DFT results

low-density amorphous structure of InGaZnO4 at 5.24 grams per cubic centimetre, In atom (bonded to 5 O; to 4 O without the defect; 3.15 Å from the defect) at an O vacancy (charge +2; the missing O was bonded to 2 In and 2 Zn; nearest metals Zn at 2.3 Å, Zn at 3.1 Å, In at 3.1 Å and In at 3.2 Å) by r2SCAN (remark: not checked against measurements; a learned potential made the glass; without the cell's charged background, about 0.2 eV higher per unit of positive charge; with the core hole its sign may differ) → In 1s BE shift (initial state only) vs. mean In BE of the defect-free film 1.16 eV, initial-state indium 1s core-electron binding energy minus that of the same atom without the defect 0.04 eV